gaseous ZrH2Cl2, name: dichlorodihydridozirconium by binary-encounter-Bethe (BEB) theory on G0W0 levels//ωB97X-D3(BJ) (remark: not checked against measurements) => 100 eV total electron ionisation (EI) cross-section 11.6 Å², 200 eV total electron ionisation (EI) cross-section 8.90 Å², 500 eV total electron ionisation (EI) cross-section 5.10 Å², 1000 eV total electron ionisation (EI) cross-section 3.06 Å²
gaseous TiCl2Br2, name: dibromodichlorotitanium by binary-encounter-Bethe (BEB) theory on G0W0 levels//ωB97X-D3(BJ) (remark: not checked against measurements) => 100 eV total electron ionisation (EI) cross-section 17.3 Å², 200 eV total electron ionisation (EI) cross-section 13.3 Å², 500 eV total electron ionisation (EI) cross-section 7.61 Å², 1000 eV total electron ionisation (EI) cross-section 4.56 Å²
gaseous ZnHBr, name: bromohydridozinc by binary-encounter-Bethe (BEB) theory on G0W0 levels//ωB97X-D3(BJ) (remark: not checked against measurements) => 100 eV total electron ionisation (EI) cross-section 7.42 Å², 200 eV total electron ionisation (EI) cross-section 6.02 Å², 500 eV total electron ionisation (EI) cross-section 3.78 Å², 1000 eV total electron ionisation (EI) cross-section 2.40 Å²
gaseous AsCl2(OtBu), name: (tert-butoxy)dichloroarsine by binary-encounter-Bethe (BEB) theory on G0W0 levels//ωB97X-D3(BJ) (remark: not checked against measurements) => 100 eV total electron ionisation (EI) cross-section 22.8 Å², 200 eV total electron ionisation (EI) cross-section 17.8 Å², 500 eV total electron ionisation (EI) cross-section 10.4 Å², 1000 eV total electron ionisation (EI) cross-section 6.24 Å²
gaseous SiF3(NHtBu), name: (tert-butylamino)trifluorosilane by binary-encounter-Bethe (BEB) theory on G0W0 levels//ωB97X-D3(BJ) (remark: not checked against measurements) => 100 eV total electron ionisation (EI) cross-section 18.5 Å², 200 eV total electron ionisation (EI) cross-section 15.5 Å², 500 eV total electron ionisation (EI) cross-section 9.54 Å², 1000 eV total electron ionisation (EI) cross-section 5.89 Å²
gaseous GaCl2(NSi2H6), name: dichloro(disilylamido)gallium by binary-encounter-Bethe (BEB) theory on G0W0 levels//ωB97X-D3(BJ) (remark: not checked against measurements) => 100 eV total electron ionisation (EI) cross-section 18.6 Å², 200 eV total electron ionisation (EI) cross-section 14.6 Å², 500 eV total electron ionisation (EI) cross-section 8.61 Å², 1000 eV total electron ionisation (EI) cross-section 5.28 Å²
gaseous WF5(NEt2), name: (diethylamido)pentafluorotungsten by binary-encounter-Bethe (BEB) theory on G0W0 levels//ωB97X-D3(BJ) (remark: not checked against measurements) => 100 eV total electron ionisation (EI) cross-section 22.7 Å², 200 eV total electron ionisation (EI) cross-section 19.6 Å², 500 eV total electron ionisation (EI) cross-section 12.3 Å², 1000 eV total electron ionisation (EI) cross-section 7.67 Å²
gaseous InCl2(NSi2H6), name: dichloro(disilylamido)indium by binary-encounter-Bethe (BEB) theory on G0W0 levels//ωB97X-D3(BJ) (remark: not checked against measurements) => 100 eV total electron ionisation (EI) cross-section 20.1 Å², 200 eV total electron ionisation (EI) cross-section 15.7 Å², 500 eV total electron ionisation (EI) cross-section 9.18 Å², 1000 eV total electron ionisation (EI) cross-section 5.56 Å²
gaseous ReO2H, name: hydridodioxorhenium by binary-encounter-Bethe (BEB) theory on G0W0 levels//ωB97X-D3(BJ) (remark: not checked against measurements; a ground state's spin is unsure) => 100 eV total electron ionisation (EI) cross-section 8.24 Å², 200 eV total electron ionisation (EI) cross-section 6.94 Å², 500 eV total electron ionisation (EI) cross-section 4.29 Å², 1000 eV total electron ionisation (EI) cross-section 2.65 Å²
gaseous PF4, name: phosphorus tetrafluoride by binary-encounter-Bethe (BEB) theory on G0W0 levels//ωB97X-D3(BJ) (remark: not checked against measurements) => 100 eV total electron ionisation (EI) cross-section 7.02 Å², 200 eV total electron ionisation (EI) cross-section 6.50 Å², 500 eV total electron ionisation (EI) cross-section 4.33 Å², 1000 eV total electron ionisation (EI) cross-section 2.76 Å²
gaseous SbCl3(OH2), name: aquatrichloroantimony by binary-encounter-Bethe (BEB) theory on G0W0 levels//ωB97X-D3(BJ) (remark: not checked against measurements) => 100 eV total electron ionisation (EI) cross-section 16.3 Å², 200 eV total electron ionisation (EI) cross-section 12.6 Å², 500 eV total electron ionisation (EI) cross-section 7.21 Å², 1000 eV total electron ionisation (EI) cross-section 4.32 Å²
gaseous Si2Br6, name: hexabromodisilane by binary-encounter-Bethe (BEB) theory on G0W0 levels//ωB97X-D3(BJ) (remark: not checked against measurements) => 100 eV total electron ionisation (EI) cross-section 28.6 Å², 200 eV total electron ionisation (EI) cross-section 21.2 Å², 500 eV total electron ionisation (EI) cross-section 11.7 Å², 1000 eV total electron ionisation (EI) cross-section 6.95 Å²